Relaxed structures from a DFT study of TiF4 adsorbed on Al-terminated Al3Ti(110) precovered with 3.6 CH3CH(CH2)CH3 per nm²

They can include metastable forms and reference structures, such as a clean host or a free molecule. Learned potentials proposed many of the starting structures, and made any amorphous part.

A slab (Al66C20F4H45Ti19), relaxed in rev-vdW-DF2 with the first 48 atoms held:
154
Lattice="10.842 0 0 -2.7105 12.9145 0 0 0 27.5" pbc="T T F"
Al 1.355 2.152 6
Al 4.066 2.152 6
Al 6.776 2.152 6
Al 9.487 2.152 6
Al -1.355 6.457 6
Al 1.355 6.457 6
Al 4.066 6.457 6
Al 6.776 6.457 6
Al -1.355 10.762 6
Al 1.355 10.762 6
Al 4.066 10.762 6
Al 6.776 10.762 6
Al 0 0 7.355
Ti 2.711 0 7.355
Al 5.421 0 7.355
Ti 8.132 0 7.355
Ti 0 4.305 7.355
Al 2.71 4.305 7.355
Ti 5.421 4.305 7.355
Al 8.132 4.305 7.355
Al 0 8.61 7.355
Ti 2.711 8.61 7.355
Al 5.421 8.61 7.355
Ti 8.131 8.61 7.355
Al 1.355 2.152 8.71
Al 4.066 2.152 8.71
Al 6.776 2.152 8.71
Al 9.487 2.152 8.71
Al -1.355 6.457 8.71
Al 1.355 6.457 8.71
Al 4.066 6.457 8.71
Al 6.776 6.457 8.71
Al -1.355 10.762 8.71
Al 1.355 10.762 8.71
Al 4.066 10.762 8.71
Al 6.776 10.762 8.71
Ti 0 0 10.066
Al 2.711 0 10.066
Ti 5.421 0 10.066
Al 8.132 0 10.066
Al 0 4.305 10.066
Ti 2.71 4.305 10.066
Al 5.421 4.305 10.066
Ti 8.132 4.305 10.066
Ti 0 8.61 10.066
Al 2.711 8.61 10.066
Ti 5.421 8.61 10.066
Al 8.131 8.61 10.066
Al 4.065 2.151 11.324
Al 9.48 2.155 11.335
Al 4.055 6.466 11.339
Al -1.345 10.759 11.324
Al 9.478 6.448 11.442
Al 1.352 6.45 11.363
Al 1.359 10.763 11.38
Al 4.073 10.768 11.357
Al 1.354 2.138 11.488
Al 6.772 2.163 11.496
Al 6.761 6.455 11.465
Al 6.793 10.781 11.461
Ti 5.369 4.325 12.744
Ti 2.707 8.635 12.716
Ti 0.016 12.872 12.743
Ti 5.422 12.906 12.748
Ti -0.02 4.31 12.764
Ti 8.143 8.611 12.754
Al 0.009 0.015 12.916
Al -0.02 8.567 12.885
Al 5.46 8.613 12.925
Al 8.082 4.375 13.006
Al 2.727 12.904 13.013
Al 2.668 4.307 13.053
Al 4.043 2.144 13.915
Al 9.453 2.147 13.934
Al -1.357 10.745 13.923
Al 4.07 6.491 13.993
Al 4.124 10.763 14.047
Al 1.321 6.473 14.056
Al 1.297 10.763 14.089
Al 1.329 2.164 14.321
Al 9.471 6.453 14.274
Al 6.853 10.764 14.3
Al 6.751 2.133 14.353
Al 6.766 6.497 14.442
Ti 2.719 8.655 15.332
F 3.988 7.196 15.705
F 1.492 7.189 15.771
F 4.054 10.044 15.786
F 1.407 10.077 15.826
H 3.203 12.572 16.127
H 1.124 0.54 16.224
H 5.532 5.229 16.229
C 6.891 11.341 16.25
H 7.403 12.323 16.24
C 1.326 1.626 16.275
H 2.959 3.897 16.328
C -1.121 6.559 16.29
H -1.593 9.721 16.254
C 6.597 2.305 16.372
H 9.322 3.788 16.425
C 6.36 5.943 16.397
H -0.663 7.554 16.421
H 3.454 1.436 16.533
H 0.542 5.168 16.525
H 5.841 11.556 16.504
H 5.558 2.57 16.637
H 7.19 3.208 16.592
H 7.216 5.303 16.663
H 8.708 6.648 16.691
H 0.459 2.083 16.783
H 8.059 0.796 16.873
C 2.597 1.873 17.093
C -0.345 5.502 17.096
C 7.072 1.136 17.244
H 5.64 7.84 17.226
C -1.84 10.265 17.185
H -1.324 11.239 17.162
C 3.389 12.874 17.172
C 2.872 3.362 17.291
H 7.02 9.451 17.266
C 7.493 10.446 17.338
C 9.651 4.261 17.366
H 5.127 0.237 17.61
C 5.981 6.859 17.599
H 3.763 11.994 17.718
H 3.944 6.045 17.772
H -0.627 3.512 17.944
H 3.804 3.527 17.852
H 2.052 3.833 17.858
H 8.752 4.517 17.949
H -1.409 9.678 18.012
H 7.975 7.653 18.135
H 0.815 6.956 18.25
H 2.417 0.075 18.332
C 0.153 6.094 18.422
C 4.824 6.242 18.399
C 2.532 1.163 18.451
C 7.129 7.118 18.582
C 7.251 1.572 18.705
C 7.17 11.015 18.728
H 7.991 2.38 18.796
H 5.143 5.285 18.846
H 7.606 12.022 18.841
H 6.082 11.102 18.875
H 3.44 1.347 19.047
H 1.669 1.53 19.032
H 0.713 5.349 19.012
H 7.509 6.168 18.994
H -0.697 6.435 19.035
H 6.296 1.941 19.115
H 4.517 6.908 19.222
H 7.586 0.731 19.333
H 6.766 7.724 19.427
H 7.574 10.377 19.529

A slab (Al66C20F4H45Ti19), relaxed in rev-vdW-DF2 with the first 48 atoms held:
154
Lattice="10.842 0 0 -2.7105 12.9145 0 0 0 27.5" pbc="T T F"
Al 1.355 2.152 6
Al 4.066 2.152 6
Al 6.776 2.152 6
Al 9.487 2.152 6
Al -1.355 6.457 6
Al 1.355 6.457 6
Al 4.066 6.457 6
Al 6.776 6.457 6
Al -1.355 10.762 6
Al 1.355 10.762 6
Al 4.066 10.762 6
Al 6.776 10.762 6
Al 0 0 7.355
Ti 2.711 0 7.355
Al 5.421 0 7.355
Ti 8.132 0 7.355
Ti 0 4.305 7.355
Al 2.71 4.305 7.355
Ti 5.421 4.305 7.355
Al 8.132 4.305 7.355
Al 0 8.61 7.355
Ti 2.711 8.61 7.355
Al 5.421 8.61 7.355
Ti 8.131 8.61 7.355
Al 1.355 2.152 8.71
Al 4.066 2.152 8.71
Al 6.776 2.152 8.71
Al 9.487 2.152 8.71
Al -1.355 6.457 8.71
Al 1.355 6.457 8.71
Al 4.066 6.457 8.71
Al 6.776 6.457 8.71
Al -1.355 10.762 8.71
Al 1.355 10.762 8.71
Al 4.066 10.762 8.71
Al 6.776 10.762 8.71
Ti 0 0 10.066
Al 2.711 0 10.066
Ti 5.421 0 10.066
Al 8.132 0 10.066
Al 0 4.305 10.066
Ti 2.71 4.305 10.066
Al 5.421 4.305 10.066
Ti 8.132 4.305 10.066
Ti 0 8.61 10.066
Al 2.711 8.61 10.066
Ti 5.421 8.61 10.066
Al 8.131 8.61 10.066
Al 4.069 2.146 11.319
Al 9.482 2.14 11.326
Al -1.337 10.762 11.324
Al 9.492 6.424 11.448
Al 1.36 6.457 11.351
Al 4.064 6.465 11.367
Al 1.367 10.77 11.374
Al 4.082 10.768 11.364
Al 1.356 2.147 11.49
Al 6.771 2.153 11.497
Al 6.777 6.471 11.45
Al 6.802 10.781 11.457
Ti 2.727 8.649 12.73
Ti 8.175 8.624 12.744
Ti 0.024 12.886 12.739
Ti 5.435 12.887 12.743
Ti -0.012 4.29 12.78
Ti 5.384 4.345 12.78
Al 0.015 0.006 12.93
Al 0.002 8.585 12.903
Al 5.48 8.631 12.905
Al 8.083 4.363 12.975
Al 2.733 12.894 12.953
Al 2.676 4.332 13.073
Al 9.429 2.125 13.917
Al 4.025 2.152 13.908
Al -1.339 10.766 13.925
Al 1.358 6.527 14.02
Al 4.09 6.493 14.068
Al 1.309 10.787 14.075
Al 4.148 10.782 14.069
Al -1.337 6.435 14.245
Al 1.341 2.132 14.326
Al 6.761 2.12 14.31
Al 6.783 6.506 14.319
Al 6.878 10.732 14.351
Ti 2.701 8.681 15.351
H -0.714 4.397 15.668
F 1.388 7.261 15.737
F 3.924 7.199 15.798
F 1.408 10.129 15.821
F 4.009 10.102 15.818
C 9.676 5.352 16.012
H 5.227 1.093 16.077
C 6.161 1.679 16.205
H 8.619 5.09 16.215
C 6.789 7.198 16.246
H 6.035 8.004 16.2
H -1.197 10.147 16.203
C 1.04 1.846 16.312
H 3.235 3.57 16.325
H 7.759 7.72 16.323
C 6.934 11.192 16.339
H 7.128 12.283 16.328
H 7.609 0.092 16.399
H 0.501 0.882 16.369
H 5.615 4.688 16.469
H 0.327 2.613 16.665
H 5.871 2.597 16.743
H 5.891 11.08 16.677
H 3.007 1.12 16.835
H 8.767 2.298 16.785
H -0.628 7.932 16.906
H -1.268 11.794 16.899
C 7.145 0.858 17.049
H 0.635 5.715 17.111
C -1.51 10.736 17.089
C 2.259 1.831 17.242
C 2.901 3.213 17.316
C -0.447 5.786 17.305
C 5.512 5.265 17.404
H 4.497 5.686 17.425
H 7.658 9.442 17.361
C 7.848 10.527 17.377
C 6.581 6.348 17.511
C 8.252 1.753 17.596
H 2.178 3.952 17.702
H 7.531 5.827 17.709
C -0.741 7.225 17.74
H 2.948 12.348 17.782
H -0.87 10.383 17.914
H 3.773 3.212 17.984
H 9.012 1.179 18.148
H 9.08 7.323 18.135
C 6.42 0.123 18.182
H -0.498 3.782 18.202
H 5.598 4.562 18.248
H 7.831 2.512 18.278
C -0.747 4.821 18.462
H -0.049 7.537 18.54
H 1.462 0.35 18.649
H 5.356 7.806 18.569
C 1.892 1.361 18.656
H 9.03 4.847 18.743
C 6.287 7.237 18.729
H 5.91 0.842 18.846
C 7.493 11.025 18.785
H 4.414 12.451 18.794
H 7.092 7.963 18.916
H 7.628 12.116 18.864
H 6.441 10.801 19.023
H 1.151 2.041 19.108
H 2.78 1.348 19.31
H -0.16 5.096 19.354
H 6.161 6.631 19.64
H 8.125 10.548 19.552

A slab (Al66C20F4H45Ti19), relaxed in rev-vdW-DF2 with the first 48 atoms held:
154
Lattice="10.842 0 0 -2.7105 12.9145 0 0 0 27.5" pbc="T T F"
Al 1.355 2.152 6
Al 4.066 2.152 6
Al 6.776 2.152 6
Al 9.487 2.152 6
Al -1.355 6.457 6
Al 1.355 6.457 6
Al 4.066 6.457 6
Al 6.776 6.457 6
Al -1.355 10.762 6
Al 1.355 10.762 6
Al 4.066 10.762 6
Al 6.776 10.762 6
Al 0 0 7.355
Ti 2.711 0 7.355
Al 5.421 0 7.355
Ti 8.132 0 7.355
Ti 0 4.305 7.355
Al 2.71 4.305 7.355
Ti 5.421 4.305 7.355
Al 8.132 4.305 7.355
Al 0 8.61 7.355
Ti 2.711 8.61 7.355
Al 5.421 8.61 7.355
Ti 8.131 8.61 7.355
Al 1.355 2.152 8.71
Al 4.066 2.152 8.71
Al 6.776 2.152 8.71
Al 9.487 2.152 8.71
Al -1.355 6.457 8.71
Al 1.355 6.457 8.71
Al 4.066 6.457 8.71
Al 6.776 6.457 8.71
Al -1.355 10.762 8.71
Al 1.355 10.762 8.71
Al 4.066 10.762 8.71
Al 6.776 10.762 8.71
Ti 0 0 10.066
Al 2.711 0 10.066
Ti 5.421 0 10.066
Al 8.132 0 10.066
Al 0 4.305 10.066
Ti 2.71 4.305 10.066
Al 5.421 4.305 10.066
Ti 8.132 4.305 10.066
Ti 0 8.61 10.066
Al 2.711 8.61 10.066
Ti 5.421 8.61 10.066
Al 8.131 8.61 10.066
Al 4.066 2.149 11.32
Al 9.48 2.153 11.338
Al 4.055 6.466 11.338
Al -1.344 10.761 11.319
Al 9.477 6.449 11.442
Al 1.352 6.451 11.364
Al 1.361 10.764 11.377
Al 4.074 10.769 11.355
Al 1.355 2.139 11.491
Al 6.771 2.165 11.505
Al 6.761 6.454 11.463
Al 6.795 10.78 11.458
Ti 5.369 4.328 12.746
Ti 2.708 8.637 12.714
Ti 8.145 8.612 12.745
Ti 0.017 12.871 12.741
Ti -0.022 4.313 12.768
Ti 5.425 12.903 12.756
Al 0.009 0.016 12.922
Al -0.018 8.569 12.881
Al 5.461 8.611 12.917
Al 8.079 4.377 13.021
Al 2.73 12.905 13.01
Al 2.667 4.31 13.063
Al 4.039 2.14 13.904
Al 9.449 2.15 13.94
Al -1.353 10.747 13.915
Al 4.07 6.495 13.992
Al 4.13 10.759 14.041
Al 1.321 6.476 14.057
Al 1.302 10.767 14.084
Al 1.323 2.162 14.326
Al 9.468 6.468 14.272
Al 6.858 10.752 14.298
Al 6.768 2.1 14.386
Al 6.763 6.512 14.447
Ti 2.722 8.66 15.329
F 4.003 7.215 15.7
F 1.501 7.194 15.773
F 4.055 10.045 15.784
F 1.412 10.085 15.823
H 1.122 0.525 16.219
H 5.543 5.232 16.224
H -1.371 9.838 16.169
H 3.802 12.5 16.166
C 1.299 1.615 16.279
C -1.136 6.627 16.285
C 6.957 11.205 16.274
H 7.438 12.2 16.322
C 6.37 2.399 16.373
H 5.324 2.75 16.404
H 2.825 3.949 16.393
H 9.302 3.861 16.427
C 6.359 5.956 16.402
H -0.658 7.615 16.389
H 3.432 1.516 16.515
H 0.524 5.245 16.545
H 6.968 3.29 16.626
H 5.91 11.367 16.578
H 7.228 5.328 16.655
H 8.695 6.746 16.687
H 4.916 0.042 16.798
H 0.419 2.05 16.785
H 8.659 0.95 16.914
C 2.562 1.89 17.099
C -0.369 5.576 17.106
H 7.266 9.229 17.08
C -1.694 10.247 17.147
C 3.274 12.884 17.055
H -1.282 11.265 17.246
C 2.771 3.382 17.34
H 5.668 7.845 17.283
C 7.627 10.254 17.274
C 6.58 1.318 17.447
C 9.64 4.327 17.37
C 5.968 6.84 17.625
H 3.907 6.065 17.718
C 8.057 1.173 17.812
H -0.618 3.577 17.925
H 3.698 3.571 17.899
H 1.935 3.798 17.927
H -1.219 9.611 17.911
H 3.382 12.138 17.858
H 8.747 4.56 17.971
H 2.492 0.043 18.273
H 8.447 2.096 18.26
H 0.775 7.041 18.263
H 7.972 7.536 18.257
C 2.554 1.131 18.431
H 6.05 1.664 18.36
C 0.119 6.174 18.434
C 4.771 6.23 18.373
H 8.215 0.351 18.527
C 7.092 7.015 18.653
C 7.231 10.632 18.708
H 5.058 5.258 18.809
H 6.139 10.581 18.842
H 7.551 11.663 18.933
H 3.466 1.337 19.015
H 1.685 1.433 19.039
H 0.683 5.434 19.026
H 7.423 6.034 19.033
H -0.735 6.508 19.045
H 4.454 6.884 19.202
H 7.699 9.962 19.446
H 6.725 7.596 19.514

A slab (Al66C20F4H45Ti19), relaxed in rev-vdW-DF2 with the first 48 atoms held:
154
Lattice="10.842 0 0 -2.7105 12.9145 0 0 0 27.5" pbc="T T F"
Al 1.355 2.152 6
Al 4.066 2.152 6
Al 6.776 2.152 6
Al 9.487 2.152 6
Al -1.355 6.457 6
Al 1.355 6.457 6
Al 4.066 6.457 6
Al 6.776 6.457 6
Al -1.355 10.762 6
Al 1.355 10.762 6
Al 4.066 10.762 6
Al 6.776 10.762 6
Al 0 0 7.355
Ti 2.711 0 7.355
Al 5.421 0 7.355
Ti 8.132 0 7.355
Ti 0 4.305 7.355
Al 2.71 4.305 7.355
Ti 5.421 4.305 7.355
Al 8.132 4.305 7.355
Al 0 8.61 7.355
Ti 2.711 8.61 7.355
Al 5.421 8.61 7.355
Ti 8.131 8.61 7.355
Al 1.355 2.152 8.71
Al 4.066 2.152 8.71
Al 6.776 2.152 8.71
Al 9.487 2.152 8.71
Al -1.355 6.457 8.71
Al 1.355 6.457 8.71
Al 4.066 6.457 8.71
Al 6.776 6.457 8.71
Al -1.355 10.762 8.71
Al 1.355 10.762 8.71
Al 4.066 10.762 8.71
Al 6.776 10.762 8.71
Ti 0 0 10.066
Al 2.711 0 10.066
Ti 5.421 0 10.066
Al 8.132 0 10.066
Al 0 4.305 10.066
Ti 2.71 4.305 10.066
Al 5.421 4.305 10.066
Ti 8.132 4.305 10.066
Ti 0 8.61 10.066
Al 2.711 8.61 10.066
Ti 5.421 8.61 10.066
Al 8.131 8.61 10.066
Al 4.048 2.152 11.335
Al 9.47 2.15 11.32
Al 4.061 6.458 11.319
Al 9.484 6.459 11.333
Al -1.334 10.764 11.337
Al 1.378 10.765 11.414
Al 4.083 10.763 11.353
Al 1.332 2.141 11.49
Al 6.756 2.146 11.489
Al 1.354 6.453 11.491
Al 6.767 6.457 11.495
Al 6.8 10.772 11.487
Ti -0.06 4.298 12.738
Ti 5.361 4.298 12.738
Ti 8.176 8.617 12.745
Ti 5.429 12.91 12.737
Ti 2.745 8.627 12.755
Ti 0.019 12.9 12.752
Al 5.438 0.02 12.978
Al 2.638 4.303 12.981
Al 8.055 4.31 12.996
Al 0.05 8.575 13.003
Al 5.474 8.621 13
Al -2.7 12.902 12.965
Al 4.039 2.147 13.939
Al 9.458 2.138 13.907
Al 4.043 6.457 13.906
Al 9.46 6.453 13.93
Al -1.311 10.764 13.941
Al 4.094 10.78 13.963
Al 1.385 10.742 14.152
Al 1.348 2.167 14.334
Al 6.756 2.192 14.359
Al 1.327 6.433 14.361
Al 6.758 6.504 14.358
Al 6.836 10.708 14.365
F 1.36 10.76 16.161
C 1.005 2.123 16.327
H -0.935 7.728 16.276
H 4.774 8.323 16.27
H -1.261 10.261 16.296
H 6.09 0.929 16.435
H 0.111 1.476 16.432
C 6.661 1.878 16.363
H 3.675 2.89 16.441
H 8.807 3.648 16.431
H 4.508 5.811 16.425
C 6.632 6.238 16.359
C 1.456 6.282 16.377
C 6.8 11.075 16.361
H 7.008 12.16 16.449
H 7.045 5.221 16.481
H 2.148 5.431 16.526
H 8.677 1.137 16.613
H 0.671 3.138 16.611
H 5.741 10.959 16.642
H -0.435 5.284 16.703
H 6.016 2.655 16.808
H 1.988 7.175 16.755
H 2.514 0.692 16.912
H 7.345 6.921 16.854
C 5.268 6.332 17.055
C 7.959 1.77 17.177
C 0.176 6.066 17.197
C 4.83 7.785 17.232
H 7.572 9.222 17.172
C -1.692 10.668 17.232
H -1.548 11.76 17.227
C 2.089 1.64 17.299
C -0.649 7.348 17.275
C 3.227 2.649 17.424
C 8.596 3.141 17.389
C 7.672 10.307 17.365
H 3.845 7.848 17.719
F 3.742 10.765 17.716
H 2.86 3.6 17.845
H -0.063 8.134 17.772
H 9.543 3.062 17.943
H 9.268 7.198 17.855
H 5.552 8.319 17.87
Ti 1.988 10.895 17.924
H 7.919 3.792 17.967
H 4.03 2.272 18.075
H -1.104 10.236 18.059
H 5.539 4.556 18.308
H 7.353 0.066 18.405
C 5.277 5.62 18.413
C 7.722 1.093 18.532
H 0.673 0.626 18.629
H 1.059 4.641 18.607
C 0.496 5.585 18.619
F 1.569 12.47 18.61
C 1.488 1.364 18.685
C 7.205 10.575 18.803
H 4.292 5.681 18.905
H 6.144 10.316 18.932
F 1.428 9.577 18.969
H 8.653 1.048 19.121
H 6.978 1.657 19.118
H 1.065 2.29 19.109
H 6.02 6.087 19.082
H 1.106 6.337 19.147
H 7.316 11.643 19.052
H -0.425 5.425 19.203
H 2.247 0.985 19.386
H 7.795 9.994 19.53

A slab (Al66C20F4H45Ti19), relaxed in rev-vdW-DF2 with the first 48 atoms held:
154
Lattice="10.842 0 0 -2.7105 12.9145 0 0 0 27.5" pbc="T T F"
Al 1.355 2.152 6
Al 4.066 2.152 6
Al 6.776 2.152 6
Al 9.487 2.152 6
Al -1.355 6.457 6
Al 1.355 6.457 6
Al 4.066 6.457 6
Al 6.776 6.457 6
Al -1.355 10.762 6
Al 1.355 10.762 6
Al 4.066 10.762 6
Al 6.776 10.762 6
Al 0 0 7.355
Ti 2.711 0 7.355
Al 5.421 0 7.355
Ti 8.132 0 7.355
Ti 0 4.305 7.355
Al 2.71 4.305 7.355
Ti 5.421 4.305 7.355
Al 8.132 4.305 7.355
Al 0 8.61 7.355
Ti 2.711 8.61 7.355
Al 5.421 8.61 7.355
Ti 8.131 8.61 7.355
Al 1.355 2.152 8.71
Al 4.066 2.152 8.71
Al 6.776 2.152 8.71
Al 9.487 2.152 8.71
Al -1.355 6.457 8.71
Al 1.355 6.457 8.71
Al 4.066 6.457 8.71
Al 6.776 6.457 8.71
Al -1.355 10.762 8.71
Al 1.355 10.762 8.71
Al 4.066 10.762 8.71
Al 6.776 10.762 8.71
Ti 0 0 10.066
Al 2.711 0 10.066
Ti 5.421 0 10.066
Al 8.132 0 10.066
Al 0 4.305 10.066
Ti 2.71 4.305 10.066
Al 5.421 4.305 10.066
Ti 8.132 4.305 10.066
Ti 0 8.61 10.066
Al 2.711 8.61 10.066
Ti 5.421 8.61 10.066
Al 8.131 8.61 10.066
Al 4.049 2.154 11.332
Al 9.472 2.152 11.325
Al 4.06 6.457 11.322
Al 9.482 6.46 11.334
Al -1.331 10.762 11.353
Al 1.376 10.765 11.406
Al 4.08 10.763 11.369
Al 1.334 2.14 11.495
Al 6.758 2.151 11.485
Al 1.352 6.449 11.488
Al 6.766 6.461 11.502
Al 6.799 10.773 11.487
Ti -0.06 4.294 12.739
Ti 5.362 4.305 12.736
Ti 5.428 12.909 12.741
Ti 2.738 8.622 12.759
Ti 8.174 8.624 12.752
Ti 0.024 12.907 12.753
Al 5.444 0.041 12.959
Al 2.639 4.302 12.977
Al 8.057 4.31 12.999
Al 0.041 8.569 12.985
Al 5.467 8.638 13.008
Al -2.698 12.891 12.979
Al 9.464 2.136 13.915
Al 4.041 2.153 13.936
Al 4.052 6.456 13.912
Al 9.458 6.456 13.932
Al -1.3 10.76 13.98
Al 4.067 10.799 14
Al 1.383 10.756 14.059
Al 1.332 6.441 14.348
Al 1.348 2.166 14.359
Al 6.757 2.191 14.351
Al 6.764 6.509 14.375
Al 6.825 10.713 14.383
H -0.714 8.037 16.233
H 4.886 8.427 16.222
H -1.279 10.375 16.284
H 6.014 0.993 16.432
C 6.633 1.909 16.353
C 1.061 2.077 16.365
H 3.643 3.109 16.42
H 4.509 5.921 16.437
C 1.423 6.206 16.357
C 6.644 6.285 16.384
C 6.723 11.057 16.384
H 0.234 1.347 16.479
H 8.806 3.641 16.526
H 1.915 5.222 16.468
H 7.019 5.256 16.531
H 6.828 12.156 16.478
H 8.638 1.131 16.589
H 0.637 3.053 16.667
H -0.629 5.592 16.679
H 5.675 10.842 16.667
H 6.027 2.726 16.782
H 2.127 6.954 16.765
H 2.712 0.789 16.918
H 7.379 6.953 16.87
C 5.274 6.438 17.064
H -1.643 11.91 17.121
C 7.92 1.744 17.174
C 0.124 6.243 17.174
C -0.436 7.662 17.234
C 4.869 7.906 17.195
H 7.624 9.278 17.225
C -1.724 10.815 17.199
C 2.21 1.698 17.311
C 3.25 2.811 17.411
C 7.668 10.372 17.384
C 8.576 3.094 17.458
H 3.857 8.011 17.615
H 0.322 8.351 17.644
H 2.809 3.714 17.864
H -1.331 7.72 17.875
H 5.571 8.427 17.865
H 4.106 2.505 18.031
H 9.516 2.974 18.017
H -1.084 10.481 18.032
H 7.902 3.729 18.058
F 2.699 10.862 18.138
H 4.531 12.906 18.285
H 5.486 4.691 18.365
C 5.245 5.761 18.44
C 7.649 0.995 18.484
H 0.71 4.667 18.576
C 0.34 5.703 18.593
H 0.944 0.563 18.701
C 1.679 1.381 18.717
C 7.229 10.659 18.827
H 4.253 5.856 18.912
H 6.176 10.382 18.991
H 8.57 0.877 19.078
H 6.92 1.549 19.098
H 1.181 2.268 19.144
H 5.987 6.23 19.109
H 1.079 6.319 19.131
H 7.325 11.733 19.054
H -0.599 5.717 19.171
H 2.493 1.089 19.399
H 7.847 10.104 19.552
Ti 2.297 10.572 19.837
F 1.833 8.878 20.021
F 0.941 11.608 20.289
F 3.694 10.921 20.853

A slab (Al66C20H45Ti18), relaxed in rev-vdW-DF2 with the first 48 atoms held:
149
Lattice="10.842 0 0 -2.7105 12.9145 0 0 0 27.5" pbc="T T F"
Al 1.355 2.152 6
Al 4.066 2.152 6
Al 6.776 2.152 6
Al 9.487 2.152 6
Al -1.355 6.457 6
Al 1.355 6.457 6
Al 4.066 6.457 6
Al 6.776 6.457 6
Al -1.355 10.762 6
Al 1.355 10.762 6
Al 4.066 10.762 6
Al 6.776 10.762 6
Al 0 0 7.355
Ti 2.711 0 7.355
Al 5.421 0 7.355
Ti 8.132 0 7.355
Ti 0 4.305 7.355
Al 2.71 4.305 7.355
Ti 5.421 4.305 7.355
Al 8.132 4.305 7.355
Al 0 8.61 7.355
Ti 2.711 8.61 7.355
Al 5.421 8.61 7.355
Ti 8.131 8.61 7.355
Al 1.355 2.152 8.71
Al 4.066 2.152 8.71
Al 6.776 2.152 8.71
Al 9.487 2.152 8.71
Al -1.355 6.457 8.71
Al 1.355 6.457 8.71
Al 4.066 6.457 8.71
Al 6.776 6.457 8.71
Al -1.355 10.762 8.71
Al 1.355 10.762 8.71
Al 4.066 10.762 8.71
Al 6.776 10.762 8.71
Ti 0 0 10.066
Al 2.711 0 10.066
Ti 5.421 0 10.066
Al 8.132 0 10.066
Al 0 4.305 10.066
Ti 2.71 4.305 10.066
Al 5.421 4.305 10.066
Ti 8.132 4.305 10.066
Ti 0 8.61 10.066
Al 2.711 8.61 10.066
Ti 5.421 8.61 10.066
Al 8.131 8.61 10.066
Al 4.06 2.151 11.331
Al 9.479 2.158 11.331
Al 4.052 6.463 11.331
Al 1.352 6.45 11.363
Al -1.342 10.757 11.362
Al 1.365 10.761 11.398
Al 4.07 10.766 11.366
Al 1.343 2.128 11.492
Al 6.777 2.168 11.487
Al -1.358 6.466 11.457
Al 6.754 6.461 11.469
Al 6.782 10.77 11.491
Ti 5.366 4.304 12.724
Ti 0.023 12.89 12.744
Ti 8.134 0.003 12.753
Ti -0.021 4.311 12.755
Ti 2.709 8.611 12.753
Ti 8.14 8.623 12.753
Al 0.001 8.573 12.916
Al 5.444 0.039 12.978
Al 2.669 4.245 12.964
Al 8.093 4.389 13
Al 5.441 8.624 12.999
Al -2.7 12.878 12.991
Al 4.059 2.144 13.937
Al 9.472 2.15 13.923
Al 4.011 6.458 13.926
Al 1.364 6.425 13.99
Al -1.316 10.723 13.993
Al 1.366 10.758 14.042
Al 4.062 10.79 13.993
Al 1.34 2.191 14.332
Al 6.751 2.201 14.34
Al -1.34 6.542 14.302
Al 6.713 6.485 14.314
Al 6.814 10.697 14.403
H -0.57 8.093 16.13
H 2.99 4.216 16.156
H 5.729 5.092 16.235
C -0.989 7.073 16.242
H 4.512 8.014 16.186
H 3.268 12.681 16.206
C 1.44 1.916 16.335
C 6.448 5.933 16.261
H 1.203 0.843 16.439
C 6.913 2.366 16.357
C 6.656 10.803 16.427
H -1.448 11.37 16.392
H 8.283 0.719 16.549
H 3.595 1.78 16.459
H 7.611 3.213 16.497
H 7.417 5.478 16.532
H 0.861 5.977 16.518
H 9.863 4.308 16.566
H 5.707 10.273 16.64
H 6.461 11.863 16.672
H 0.614 2.466 16.819
H 5.949 2.701 16.784
H 8.886 7.198 16.76
H 8.087 9.274 16.98
C 7.424 1.136 17.114
C 2.761 2.229 17.051
C 3.016 3.733 17.148
C -0.059 6.214 17.105
H 3.879 6.628 17.119
C 4.607 7.459 17.135
C 6.349 0.052 17.206
C 6.028 6.932 17.345
H 6.714 7.794 17.307
C 7.756 10.26 17.354
C -1.866 11.175 17.398
C -0.722 4.888 17.47
H 3.996 3.944 17.603
H 4.019 12.058 17.7
H 5.485 0.418 17.786
H 2.245 4.213 17.773
H -2.137 12.155 17.825
H 4.303 8.144 17.944
H 9.187 5.069 18.03
H -1.056 10.743 18.008
H -0.071 4.264 18.102
H 0.912 7.904 18.091
H 2.735 0.493 18.384
C 2.817 1.589 18.443
C 0.394 6.97 18.359
C 7.934 1.508 18.512
H 8.75 2.245 18.453
C 6.154 6.298 18.738
H 5.494 5.419 18.824
H 6.334 9.434 18.806
C 7.224 10.079 18.783
H 7.184 5.962 18.932
H 8.31 0.622 19.05
H 3.759 1.835 18.96
H 1.079 6.362 18.973
H -0.477 7.233 18.983
H 1.985 1.957 19.065
H 7.123 1.951 19.114
H 6.939 11.056 19.207
H 7.987 9.633 19.443
H 5.873 7.01 19.531
